Relaxed structures from a DFT study of these cases:
- MoO2Cl2 adsorbed on a full inhibitor layer of butanoic acid (bound by nPrCOOH → C4H7O2* + ½ H2; 5.6 per nm²) on bare TiN(100)
- the reaction [C4H7O2]* + MoO2Cl2 → Cl* + [C4H7O2]MoO2Cl* at a full inhibitor layer of butanoic acid (bound by nPrCOOH → C4H7O2* + ½ H2; 5.6 per nm²) on bare TiN(100)
- the reaction MoO2Cl2 → MoO2Cl* + Cl* at a full inhibitor layer of butanoic acid (bound by nPrCOOH → C4H7O2* + ½ H2; 5.6 per nm²) on bare TiN(100)
- MoO2Cl2 adsorbed on a full inhibitor layer of butanoic acid (bound by nPrCOOH → C4H7O2* + ½ H2; 5.6 per nm²), less one molecule per cell, on bare TiN(100)
- the reaction MoO2Cl2 → MoO2Cl2* (between the inhibitors) at a full inhibitor layer of butanoic acid (bound by nPrCOOH → C4H7O2* + ½ H2; 5.6 per nm²), less one molecule per cell, on bare TiN(100)
- the reaction [C4H7O2]* + MoO2Cl2 → Cl* + [C4H7O2]MoO2Cl* at a full inhibitor layer of butanoic acid (bound by nPrCOOH → C4H7O2* + ½ H2; 5.6 per nm²), less one molecule per cell, on bare TiN(100)

They can include metastable forms and reference structures, such as a clean host or a free molecule. Learned potentials proposed many of the starting structures, and made any amorphous part.

A slab (C40H70N80O20Ti80), relaxed in r2SCAN+rVV10 with the first 80 atoms held:
290
Lattice="13.3585 0 0 0 13.3585 0 0 0 27.5" pbc="T T F"
N 0 0 6
N 6.679 0 6
Ti 4.676 0.668 6
Ti 11.355 0.668 6
N 2.672 1.336 6
N 9.351 1.336 6
Ti 0.668 2.004 6
Ti 7.347 2.004 6
N 5.343 2.672 6
N 12.023 2.672 6
Ti 3.34 3.34 6
Ti 10.019 3.34 6
N 1.336 4.008 6
N 8.015 4.008 6
Ti 6.011 4.676 6
Ti 12.691 4.676 6
N 4.008 5.343 6
N 10.687 5.343 6
Ti 2.004 6.011 6
Ti 8.683 6.011 6
N 0 6.679 6
N 6.679 6.679 6
Ti 4.676 7.347 6
Ti 11.355 7.347 6
N 2.672 8.015 6
N 9.351 8.015 6
Ti 0.668 8.683 6
Ti 7.347 8.683 6
N 5.343 9.351 6
N 12.023 9.351 6
Ti 3.34 10.019 6
Ti 10.019 10.019 6
N 1.336 10.687 6
N 8.015 10.687 6
Ti 6.011 11.355 6
Ti 12.691 11.355 6
N 4.008 12.023 6
N 10.687 12.023 6
Ti 2.004 12.691 6
Ti 8.683 12.691 6
Ti 0 0 8.112
Ti 6.679 0 8.112
N 4.676 0.668 8.112
N 11.355 0.668 8.112
Ti 2.672 1.336 8.112
Ti 9.351 1.336 8.112
N 0.668 2.004 8.112
N 7.347 2.004 8.112
Ti 5.343 2.672 8.112
Ti 12.023 2.672 8.112
N 3.34 3.34 8.112
N 10.019 3.34 8.112
Ti 1.336 4.008 8.112
Ti 8.015 4.008 8.112
N 6.011 4.676 8.112
N 12.691 4.676 8.112
Ti 4.008 5.343 8.112
Ti 10.687 5.343 8.112
N 2.004 6.011 8.112
N 8.683 6.011 8.112
Ti 0 6.679 8.112
Ti 6.679 6.679 8.112
N 4.676 7.347 8.112
N 11.355 7.347 8.112
Ti 2.672 8.015 8.112
Ti 9.351 8.015 8.112
N 0.668 8.683 8.112
N 7.347 8.683 8.112
Ti 5.343 9.351 8.112
Ti 12.023 9.351 8.112
N 3.34 10.019 8.112
N 10.019 10.019 8.112
Ti 1.336 10.687 8.112
Ti 8.015 10.687 8.112
N 6.011 11.355 8.112
N 12.691 11.355 8.112
Ti 4.008 12.023 8.112
Ti 10.687 12.023 8.112
N 2.004 12.691 8.112
N 8.683 12.691 8.112
Ti 4.676 0.663 10.22
Ti 11.357 0.673 10.227
N 9.35 1.334 10.248
Ti 0.669 2.014 10.231
Ti 7.341 1.994 10.219
Ti 3.339 3.341 10.215
Ti 10.02 3.341 10.217
Ti 6.012 4.666 10.23
Ti 12.699 4.686 10.225
N 4.008 5.342 10.248
Ti 2.001 6.015 10.221
Ti 8.683 6.008 10.229
Ti 4.686 7.339 10.219
Ti 11.345 7.355 10.231
N 2.674 8.016 10.244
Ti 0.665 8.69 10.223
Ti 7.353 8.685 10.234
Ti 3.341 10.018 10.208
Ti 6.014 11.345 10.226
Ti 12.684 11.354 10.231
N 4.005 12.022 10.246
Ti 1.994 12.7 10.216
Ti 8.693 12.683 10.229
N 13.355 0.006 10.252
N 2.671 1.339 10.251
N 5.342 2.667 10.255
N 12.027 2.679 10.257
N 1.338 4.013 10.259
N 8.013 4.001 10.256
N 10.689 5.346 10.253
N 6.683 6.675 10.253
N 13.356 6.689 10.257
N 9.347 8.016 10.274
N 5.345 9.345 10.259
N 12.019 9.353 10.264
Ti 10.017 10.018 10.254
N 1.334 10.692 10.253
N 8.018 10.686 10.266
N 10.69 12.023 10.27
N 6.682 13.349 10.253
N 3.342 3.339 12.243
N 10.021 3.341 12.245
N 3.34 10.02 12.238
N 4.684 0.632 12.276
N 11.347 0.705 12.298
Ti 9.351 1.337 12.347
N 7.318 1.979 12.285
N 12.723 4.703 12.292
N 1.994 6.046 12.289
N 8.691 5.974 12.292
N 4.69 7.317 12.284
N 11.329 7.339 12.3
Ti 2.674 8.024 12.345
N 0.698 8.704 12.292
N 7.331 8.7 12.305
N 5.979 11.333 12.292
N 12.708 11.339 12.296
Ti 3.998 12.014 12.345
N 1.99 12.72 12.279
N 8.709 12.702 12.303
Ti 0.001 0.027 12.362
Ti 2.665 1.342 12.36
N 0.673 2.02 12.36
Ti 5.336 2.656 12.366
Ti 12.028 2.692 12.366
Ti 1.345 4.03 12.375
Ti 8.008 3.983 12.368
N 6.009 4.657 12.356
Ti 4.013 5.341 12.351
Ti 10.685 5.34 12.357
Ti 0.008 6.705 12.371
Ti 6.678 6.658 12.359
Ti 9.328 8.011 12.407
Ti 5.334 9.34 12.37
Ti 12.02 9.349 12.382
N 10.017 10.019 12.394
Ti 1.342 10.696 12.357
Ti 8.021 10.695 12.385
Ti 10.708 12.034 12.396
Ti 6.674 13.341 12.361
O 9.183 1.635 14.343
O 2.982 8.12 14.346
O 3.024 1.422 14.362
O 5.054 2.383 14.396
O 11.912 3.067 14.401
O 8.185 3.646 14.397
O 1.702 4.186 14.409
O 10.885 5.066 14.374
O 3.724 5.167 14.357
O 6.977 6.728 14.372
O 13.234 7.043 14.398
O 8.995 7.713 14.424
O 5.008 9.092 14.425
O 12.233 9.059 14.393
O 1.67 10.883 14.391
O 7.771 11.003 14.396
O 3.69 11.87 14.367
O 11.095 12.221 14.426
O 6.745 13.005 14.382
O 13.096 13.246 14.357
C 4.108 1.744 14.935
C 4.052 8.448 14.942
C 8.694 2.628 14.95
C 11.514 4.129 14.952
C 2.757 4.616 14.958
C 8.048 7.058 14.955
C 12.748 8.061 14.975
C 2.66 11.424 14.955
C 7.14 11.944 14.953
C 12.13 12.7 14.969
H 4.471 6.902 16.231
H 4.438 0.2 16.261
H 6.972 4.873 16.278
C 4.257 1.276 16.354
C 11.826 4.346 16.409
H 12.534 5.182 16.416
H 9.165 6.024 16.37
C 8.231 6.593 16.376
H 10.907 6.932 16.423
C 4.159 7.946 16.356
H 5.77 11.325 16.374
C 6.772 11.771 16.4
C 8.758 2.602 16.455
C 2.892 4.474 16.451
C 12.709 8.068 16.477
C 2.623 11.591 16.453
C 12.276 12.636 16.467
H 10.071 0.928 16.581
H 2.209 12.593 16.627
H 8.393 0.51 16.685
H 6.319 1.592 16.745
H 13.328 2.846 16.706
H 2.695 3.434 16.721
H 3.921 4.715 16.723
H 1.926 6.367 16.749
H 10.642 8.633 16.653
H 11.277 10.755 16.653
H 13.309 12.349 16.667
H 12.194 0.306 16.838
H 3.284 1.37 16.845
H 7.806 2.965 16.842
H 9.493 3.356 16.754
H 3.151 7.896 16.767
H 13.039 9.042 16.838
H 7.67 9.871 16.832
H 3.652 11.625 16.82
H 10.931 4.741 16.899
C 7.111 5.735 16.935
H 6.175 6.288 16.898
H 0.03 7.306 16.858
H 6.111 8.61 16.921
H 2.148 9.554 16.918
H 0.776 10.613 16.886
H 6.657 12.758 16.853
C 9.126 1.245 17.024
H 11.696 2.297 16.981
H 8.424 7.47 17.005
C 11.284 7.803 16.957
H 8.747 11.216 17.004
H 10.29 12.146 17.005
H 5.337 3.002 17.05
C 12.371 3.139 17.149
H 0.911 4.986 17.054
C 5.366 1.915 17.165
C 1.916 5.375 17.202
C 1.815 10.551 17.207
C 7.724 10.897 17.2
C 11.283 11.726 17.157
C 5.089 8.679 17.298
H 4.835 9.742 17.302
H 8.34 4.747 18.434
C 7.401 5.304 18.366
C 9.214 1.251 18.541
C 11.225 7.583 18.46
C 5.264 1.532 18.635
C 12.507 3.4 18.644
C 11.559 11.562 18.644
C 2.244 5.455 18.684
H 5.215 7.062 18.742
C 4.992 8.131 18.716
C 1.926 10.732 18.713
C 7.434 10.97 18.692
H 5.333 0.448 18.767
H 13.177 4.237 18.845
H 6.609 4.661 18.762
H 3.242 5.869 18.839
H 11.822 6.714 18.752
H 10.202 7.41 18.801
H 12.501 11.038 18.819
H 9.466 0.262 18.929
H 9.979 1.948 18.891
H 6.393 10.717 18.908
H 8.266 1.552 18.992
H 7.489 6.17 19.028
H 11.617 8.45 19.001
H 2.967 10.663 19.039
H 1.55 11.712 19.023
H 4.306 1.852 19.054
H 11.539 3.65 19.087
H 2.222 4.464 19.146
H 3.984 8.265 19.115
H 10.766 10.992 19.132
H 7.605 11.982 19.07
H 11.628 12.532 19.144
H 6.055 1.991 19.23
H 12.898 2.526 19.17
H 1.533 6.089 19.219
H 1.358 9.97 19.251
H 8.069 10.289 19.262
H 5.69 8.628 19.391

A slab (C40Cl2H70MoN80O22Ti80), relaxed in r2SCAN+rVV10 with the first 80 atoms held:
295
Lattice="13.3585 0 0 0 13.3585 0 0 0 30" pbc="T T F"
N 0 0 6
N 6.679 0 6
Ti 4.676 0.668 6
Ti 11.355 0.668 6
N 2.672 1.336 6
N 9.351 1.336 6
Ti 0.668 2.004 6
Ti 7.347 2.004 6
N 5.343 2.672 6
N 12.023 2.672 6
Ti 3.34 3.34 6
Ti 10.019 3.34 6
N 1.336 4.008 6
N 8.015 4.008 6
Ti 6.011 4.676 6
Ti 12.691 4.676 6
N 4.008 5.343 6
N 10.687 5.343 6
Ti 2.004 6.011 6
Ti 8.683 6.011 6
N 0 6.679 6
N 6.679 6.679 6
Ti 4.676 7.347 6
Ti 11.355 7.347 6
N 2.672 8.015 6
N 9.351 8.015 6
Ti 0.668 8.683 6
Ti 7.347 8.683 6
N 5.343 9.351 6
N 12.023 9.351 6
Ti 3.34 10.019 6
Ti 10.019 10.019 6
N 1.336 10.687 6
N 8.015 10.687 6
Ti 6.011 11.355 6
Ti 12.691 11.355 6
N 4.008 12.023 6
N 10.687 12.023 6
Ti 2.004 12.691 6
Ti 8.683 12.691 6
Ti 0 0 8.112
Ti 6.679 0 8.112
N 4.676 0.668 8.112
N 11.355 0.668 8.112
Ti 2.672 1.336 8.112
Ti 9.351 1.336 8.112
N 0.668 2.004 8.112
N 7.347 2.004 8.112
Ti 5.343 2.672 8.112
Ti 12.023 2.672 8.112
N 3.34 3.34 8.112
N 10.019 3.34 8.112
Ti 1.336 4.008 8.112
Ti 8.015 4.008 8.112
N 6.011 4.676 8.112
N 12.691 4.676 8.112
Ti 4.008 5.343 8.112
Ti 10.687 5.343 8.112
N 2.004 6.011 8.112
N 8.683 6.011 8.112
Ti 0 6.679 8.112
Ti 6.679 6.679 8.112
N 4.676 7.347 8.112
N 11.355 7.347 8.112
Ti 2.672 8.015 8.112
Ti 9.351 8.015 8.112
N 0.668 8.683 8.112
N 7.347 8.683 8.112
Ti 5.343 9.351 8.112
Ti 12.023 9.351 8.112
N 3.34 10.019 8.112
N 10.019 10.019 8.112
Ti 1.336 10.687 8.112
Ti 8.015 10.687 8.112
N 6.011 11.355 8.112
N 12.691 11.355 8.112
Ti 4.008 12.023 8.112
Ti 10.687 12.023 8.112
N 2.004 12.691 8.112
N 8.683 12.691 8.112
N 13.355 0.006 10.25
Ti 4.676 0.658 10.216
Ti 11.353 0.677 10.225
Ti 0.666 2.012 10.224
Ti 7.343 1.997 10.221
Ti 3.34 3.34 10.216
Ti 10.019 3.347 10.218
Ti 6.011 4.664 10.228
Ti 12.691 4.685 10.218
Ti 2.002 6.014 10.211
N 13.356 6.688 10.249
Ti 4.692 7.334 10.227
Ti 11.347 7.353 10.234
N 2.677 8.014 10.237
Ti 0.667 8.69 10.205
Ti 3.348 10.016 10.205
N 1.337 10.693 10.245
Ti 6.015 11.339 10.229
Ti 12.682 11.357 10.221
N 4.006 12.019 10.247
Ti 1.996 12.7 10.212
Ti 8.692 12.681 10.228
N 2.671 1.338 10.251
N 9.349 1.335 10.252
N 5.342 2.665 10.255
N 12.024 2.68 10.258
N 1.335 4.011 10.251
N 8.013 4.005 10.26
N 4.007 5.34 10.259
N 10.683 5.351 10.26
Ti 8.674 6.012 10.258
N 6.683 6.673 10.268
N 9.347 8.017 10.282
Ti 7.349 8.683 10.252
N 5.347 9.342 10.267
N 12.019 9.353 10.259
Ti 10.015 10.024 10.252
N 8.016 10.683 10.272
N 10.69 12.026 10.268
N 6.682 13.348 10.253
N 3.336 3.34 12.248
N 10.021 3.344 12.243
N 3.339 10.017 12.233
N 4.683 0.628 12.266
N 11.346 0.709 12.291
N 0.67 2.017 12.346
N 7.319 1.977 12.287
N 5.996 4.631 12.314
N 12.72 4.705 12.277
N 1.993 6.044 12.275
N 4.671 7.316 12.277
N 11.342 7.347 12.299
Ti 2.676 8.021 12.341
N 0.707 8.703 12.254
Ti 1.343 10.691 12.343
N 5.976 11.328 12.294
N 12.71 11.34 12.281
Ti 3.995 12.005 12.349
N 1.99 12.719 12.271
N 8.709 12.703 12.302
Ti 0.004 0.023 12.359
Ti 2.669 1.346 12.358
Ti 9.348 1.335 12.357
Ti 5.342 2.656 12.364
Ti 12.021 2.69 12.373
Ti 1.325 4.03 12.359
Ti 8.016 3.989 12.377
Ti 3.984 5.332 12.375
Ti 10.681 5.352 12.382
N 8.686 6.001 12.378
Ti 0.011 6.703 12.364
Ti 6.674 6.653 12.387
Ti 9.343 8.026 12.359
N 7.338 8.682 12.361
Ti 5.335 9.332 12.395
Ti 12.039 9.36 12.376
N 10.029 10.035 12.37
Ti 8.017 10.696 12.4
Ti 10.706 12.028 12.399
Ti 6.673 13.343 12.362
O 3.057 1.422 14.347
O 2.955 8.126 14.317
O 12.368 9.098 14.335
O 13.094 13.237 14.341
O 9.199 1.631 14.36
O 5.098 2.354 14.401
O 11.932 3.059 14.391
O 8.201 3.64 14.375
O 1.59 4.189 14.369
O 3.637 5.11 14.412
O 10.931 5.064 14.36
O 6.466 6.433 14.361
O 13.268 7.043 14.359
O 4.966 9.109 14.441
O 1.633 10.877 14.353
O 7.761 11.022 14.393
O 3.644 11.873 14.368
O 11.087 12.231 14.405
O 6.734 13.02 14.367
C 4.161 1.683 14.921
C 11.571 4.138 14.945
C 12.787 8.066 14.936
C 2.581 11.477 14.934
C 7.129 11.96 14.949
C 8.705 2.632 14.954
C 2.675 4.488 14.953
C 3.991 8.493 14.956
C 12.106 12.733 14.958
Cl 9.566 8.342 15.156
C 6.675 6.427 15.583
H 5.939 4.455 15.809
H 4.563 0.034 16.045
O 7.096 7.481 16.176
C 4.326 1.076 16.28
H 2.396 2.959 16.338
C 2.863 3.946 16.348
H 12.763 5.1 16.326
C 11.932 4.386 16.379
C 6.479 5.191 16.405
H 4.503 7.109 16.417
C 12.618 8.028 16.418
C 3.996 8.08 16.401
H 5.73 11.418 16.375
C 2.414 11.785 16.395
C 6.755 11.809 16.391
H 1.904 12.758 16.419
C 8.729 2.645 16.456
H 3.934 3.825 16.493
H 7.499 4.818 16.508
C 12.195 12.781 16.454
H 11.737 7.393 16.565
H 2.962 7.851 16.65
H 12.143 0.483 16.722
H 0.79 6.578 16.667
H 13.208 12.481 16.722
H 8.438 0.552 16.754
H 10.101 1.037 16.753
H 3.343 1.057 16.753
H 6.361 1.429 16.823
H 13.257 2.747 16.807
H 7.739 2.953 16.792
H 9.395 3.46 16.768
H 11.105 4.934 16.841
H 12.334 9.019 16.761
H 0.638 10.632 16.799
H 3.397 11.949 16.837
H 6.696 12.804 16.831
H 7.464 9.877 16.888
H 11.184 10.936 16.864
H 10.172 12.345 16.928
H 11.562 2.383 16.996
H 8.694 11.109 17.002
C 9.116 1.335 17.105
H 2.136 9.793 17.079
C 5.367 1.629 17.227
C 12.312 3.153 17.181
C 0.421 7.454 17.198
H 1.237 8.172 17.194
H 4.3 10.036 17.245
C 1.646 10.757 17.202
C 7.647 10.904 17.222
C 11.158 11.975 17.202
H 5.282 2.714 17.299
H 1.209 4.809 17.41
Mo 8.676 7.688 17.432
C 4.612 9.006 17.438
H 5.696 8.986 17.355
C 2.286 4.708 17.534
H 2.697 5.72 17.581
O 9.239 6.1 17.578
H 4.822 5.238 17.786
C 5.894 5.441 17.804
H 5.996 6.498 18.044
Cl 10.327 8.936 18.48
C 5.196 1.007 18.609
C 9.083 1.433 18.622
C 0.053 7.126 18.637
H 5.261 13.275 18.562
C 12.381 3.431 18.677
H 12.567 6.434 18.683
O 7.577 7.957 18.7
C 1.618 11.133 18.675
C 7.361 11.073 18.705
C 11.362 12.061 18.708
H 2.116 2.967 18.81
H 6.466 3.573 18.784
C 2.574 3.959 18.83
C 4.187 8.602 18.845
H 1.139 12.104 18.828
H 13.161 4.151 18.924
C 6.558 4.65 18.925
H 6.319 10.837 18.935
H 4.217 1.259 19.024
H 8.107 1.78 18.968
H 9.826 2.146 18.986
H 3.647 3.826 18.986
H 11.436 3.846 19.037
H 7.621 4.891 18.985
H 3.101 8.655 18.961
H 12.239 11.492 19.02
H 7.54 12.109 19.007
H 11.51 13.098 19.025
H 9.282 0.471 19.093
H 4.493 7.578 19.07
H 2.633 11.199 19.076
H 12.582 2.517 19.241
H 0.895 6.679 19.171
H 13.112 8.026 19.177
H 5.953 1.35 19.315
H 1.073 10.396 19.269
H 7.989 10.424 19.314
H 10.506 11.66 19.251
H 4.64 9.246 19.6
H 2.176 4.492 19.695
H 6.104 4.897 19.887

A slab (C40Cl2H70MoN80O22Ti80), relaxed in r2SCAN+rVV10 with the first 80 atoms held:
295
Lattice="13.3585 0 0 0 13.3585 0 0 0 30" pbc="T T F"
N 0 0 6
N 6.679 0 6
Ti 4.676 0.668 6
Ti 11.355 0.668 6
N 2.672 1.336 6
N 9.351 1.336 6
Ti 0.668 2.004 6
Ti 7.347 2.004 6
N 5.343 2.672 6
N 12.023 2.672 6
Ti 3.34 3.34 6
Ti 10.019 3.34 6
N 1.336 4.008 6
N 8.015 4.008 6
Ti 6.011 4.676 6
Ti 12.691 4.676 6
N 4.008 5.343 6
N 10.687 5.343 6
Ti 2.004 6.011 6
Ti 8.683 6.011 6
N 0 6.679 6
N 6.679 6.679 6
Ti 4.676 7.347 6
Ti 11.355 7.347 6
N 2.672 8.015 6
N 9.351 8.015 6
Ti 0.668 8.683 6
Ti 7.347 8.683 6
N 5.343 9.351 6
N 12.023 9.351 6
Ti 3.34 10.019 6
Ti 10.019 10.019 6
N 1.336 10.687 6
N 8.015 10.687 6
Ti 6.011 11.355 6
Ti 12.691 11.355 6
N 4.008 12.023 6
N 10.687 12.023 6
Ti 2.004 12.691 6
Ti 8.683 12.691 6
Ti 0 0 8.112
Ti 6.679 0 8.112
N 4.676 0.668 8.112
N 11.355 0.668 8.112
Ti 2.672 1.336 8.112
Ti 9.351 1.336 8.112
N 0.668 2.004 8.112
N 7.347 2.004 8.112
Ti 5.343 2.672 8.112
Ti 12.023 2.672 8.112
N 3.34 3.34 8.112
N 10.019 3.34 8.112
Ti 1.336 4.008 8.112
Ti 8.015 4.008 8.112
N 6.011 4.676 8.112
N 12.691 4.676 8.112
Ti 4.008 5.343 8.112
Ti 10.687 5.343 8.112
N 2.004 6.011 8.112
N 8.683 6.011 8.112
Ti 0 6.679 8.112
Ti 6.679 6.679 8.112
N 4.676 7.347 8.112
N 11.355 7.347 8.112
Ti 2.672 8.015 8.112
Ti 9.351 8.015 8.112
N 0.668 8.683 8.112
N 7.347 8.683 8.112
Ti 5.343 9.351 8.112
Ti 12.023 9.351 8.112
N 3.34 10.019 8.112
N 10.019 10.019 8.112
Ti 1.336 10.687 8.112
Ti 8.015 10.687 8.112
N 6.011 11.355 8.112
N 12.691 11.355 8.112
Ti 4.008 12.023 8.112
Ti 10.687 12.023 8.112
N 2.004 12.691 8.112
N 8.683 12.691 8.112
N 13.354 0.006 10.246
Ti 4.675 0.659 10.217
Ti 11.353 0.676 10.227
N 2.669 1.338 10.246
Ti 0.665 2.015 10.224
Ti 7.342 1.997 10.222
Ti 3.342 3.338 10.21
Ti 10.019 3.346 10.221
N 1.335 4.011 10.25
Ti 6.014 4.663 10.227
Ti 12.69 4.684 10.219
N 4.009 5.342 10.248
Ti 2.001 6.014 10.208
N 13.355 6.686 10.248
Ti 4.696 7.338 10.223
Ti 11.345 7.355 10.236
N 2.677 8.014 10.236
Ti 0.665 8.69 10.206
Ti 3.349 10.017 10.205
N 1.336 10.692 10.242
Ti 6.016 11.339 10.231
Ti 12.68 11.353 10.223
N 4.006 12.02 10.248
Ti 1.995 12.699 10.209
Ti 8.692 12.679 10.233
N 9.349 1.335 10.253
N 5.342 2.665 10.259
N 12.023 2.679 10.261
N 8.014 4.005 10.261
N 10.683 5.35 10.258
Ti 8.674 6.015 10.258
N 6.685 6.675 10.269
N 9.348 8.018 10.283
Ti 7.352 8.685 10.255
N 5.348 9.343 10.267
N 12.018 9.352 10.266
Ti 10.016 10.022 10.26
N 8.017 10.683 10.278
N 10.69 12.025 10.273
N 6.681 13.348 10.253
N 3.339 3.341 12.238
N 10.02 3.342 12.244
N 3.339 10.018 12.232
N 4.678 0.634 12.276
N 11.347 0.707 12.295
N 0.668 2.021 12.349
N 7.315 1.976 12.288
N 5.998 4.635 12.316
N 12.722 4.7 12.282
N 1.994 6.043 12.266
N 4.675 7.32 12.274
N 11.345 7.343 12.301
Ti 2.673 8.021 12.336
N 0.707 8.7 12.258
Ti 1.341 10.69 12.338
N 5.974 11.33 12.293
N 12.71 11.335 12.284
N 1.989 12.72 12.265
N 8.709 12.702 12.307
Ti 0.006 0.025 12.351
Ti 2.663 1.346 12.351
Ti 9.353 1.332 12.356
Ti 5.33 2.654 12.375
Ti 12.026 2.696 12.383
Ti 1.337 4.025 12.357
Ti 8.013 3.985 12.377
Ti 3.999 5.337 12.35
Ti 10.678 5.355 12.376
N 8.686 5.999 12.374
Ti 0.014 6.693 12.361
Ti 6.678 6.653 12.394
Ti 9.341 8.029 12.376
N 7.337 8.684 12.364
Ti 5.332 9.331 12.394
Ti 12.045 9.348 12.396
N 10.03 10.035 12.382
Ti 8.013 10.702 12.413
Ti 3.993 12.009 12.351
Ti 10.711 12.024 12.411
Ti 6.669 13.352 12.36
O 2.99 1.465 14.333
O 10.886 5.058 14.342
O 3.673 5.189 14.346
O 2.946 8.127 14.314
O 1.629 10.87 14.337
O 13.122 13.243 14.328
O 9.176 1.607 14.359
O 5.036 2.383 14.437
O 11.89 3.054 14.417
O 8.174 3.614 14.377
O 1.65 4.207 14.373
O 6.503 6.448 14.385
O 13.294 6.997 14.359
O 12.384 9.048 14.365
O 4.958 9.108 14.446
O 7.719 11.035 14.41
O 3.63 11.886 14.375
O 11.111 12.246 14.421
O 6.699 13.036 14.361
C 4.067 1.75 14.944
C 2.686 4.655 14.937
C 2.569 11.47 14.929
C 7.053 11.964 14.945
C 8.629 2.58 14.951
C 11.453 4.109 14.963
C 12.816 8.012 14.952
C 3.981 8.491 14.956
C 12.122 12.78 14.958
Cl 9.537 8.251 15.087
C 6.671 6.451 15.612
H 5.923 4.486 15.846
H 4.315 0.123 16.137
O 7.045 7.522 16.219
C 4.13 1.184 16.333
H 5.63 11.252 16.266
C 8.511 2.522 16.446
C 11.609 4.326 16.439
C 2.826 4.523 16.425
C 6.493 5.208 16.433
H 4.518 7.113 16.42
C 12.654 7.95 16.436
C 3.98 8.067 16.4
C 2.387 11.742 16.394
C 6.585 11.785 16.357
H 1.943 12.745 16.44
C 12.172 12.964 16.444
H 7.513 4.818 16.475
H 12.448 5.027 16.524
H 11.863 0.643 16.601
H 1.663 2.741 16.639
H 3.819 4.095 16.583
H 11.705 7.415 16.564
H 2.949 7.811 16.63
H 8.138 0.435 16.659
H 3.12 1.231 16.744
H 7.495 2.829 16.689
H 0.633 6.302 16.741
H 0.501 10.777 16.725
H 9.814 0.85 16.76
H 10.741 4.897 16.776
H 2.882 5.536 16.838
H 12.473 8.955 16.807
H 6.359 12.767 16.771
H 13.22 12.935 16.75
H 9.146 3.314 16.861
H 1.88 9.738 16.944
H 7.534 9.978 16.907
H 3.367 11.831 16.867
H 10.289 12.087 16.897
H 6.143 1.494 16.966
H 12.756 2.596 16.995
H 0.809 4.202 17.033
C 8.823 1.178 17.071
H 11.032 2.391 17.126
C 1.772 3.707 17.139
C 1.512 10.749 17.135
H 11.621 10.994 17.069
H 8.554 11.375 17.115
C 0.373 7.242 17.233
H 1.279 7.848 17.225
C 5.137 1.689 17.338
C 11.839 3.101 17.301
H 4.172 10.011 17.292
C 7.534 11.017 17.259
C 11.316 12.024 17.258
Mo 8.625 7.778 17.442
H 5.629 9.041 17.373
H 5.055 2.771 17.458
C 4.545 8.998 17.458
O 9.219 6.211 17.653
H 4.906 5.222 17.903
C 5.978 5.423 17.866
H 6.094 6.471 18.133
Cl 10.276 9.122 18.35
C 8.715 1.229 18.587
C 2.112 3.538 18.613
C 1.514 11.036 18.628
H 5.093 13.277 18.596
C 4.922 0.995 18.68
H 3.115 3.128 18.742
H 6.589 3.519 18.745
H 12.373 6.436 18.721
C 13.297 7.017 18.674
O 7.559 8.073 18.731
C 7.143 11.121 18.723
C 11.391 12.346 18.743
C 11.88 3.459 18.781
H 1.191 12.061 18.829
H 11.188 0.046 18.922
H 7.717 1.542 18.899
C 6.687 4.589 18.928
C 4.14 8.535 18.853
H 6.133 10.743 18.894
H 8.916 0.257 19.036
H 3.897 1.132 19.031
H 9.424 1.947 19.008
H 12.706 4.138 19.003
H 7.751 4.827 18.958
H 3.052 8.524 18.961
H 2.518 10.926 19.045
H 7.165 12.165 19.043
H 1.409 2.873 19.117
H 10.957 3.962 19.084
H 2.089 4.5 19.132
H 4.505 7.527 19.055
H 12.383 12.132 19.145
H 0.705 6.491 19.248
H 13.098 7.968 19.172
H 0.849 10.362 19.172
H 10.671 11.762 19.317
H 12.002 2.57 19.403
H 7.821 10.552 19.357
H 5.589 1.377 19.454
H 4.549 9.188 19.625
H 6.268 4.795 19.914
